Calculated properties

* pristine W(110) against a methylated amorphous SiO2 model of SiOCH bearing 2.8 Si-CH3 and 1.4 OH groups per nm², initial uptake of tricarbonyl(2,3-dimethylbutadiene)ruthenium with no inhibitor, 10 Pa precursor partial pressure: transition-state theory on rev-vdW-DF2//r²SCAN+rVV10 (no better than guessing on published processes) (remark: this method missed its lab check on sticking probabilities; first steps on ideal surfaces, not a film's selectivity; one patch of a glass that a learned potential made; the slab may have a lower form; this approach missed its lab check on selectivity; uptake on SiOCH may be too low; uptake on W(110) may be too high) log10 of the ratio of the uptake rate on W(110) to that on SiOCH at 150 °C 14.3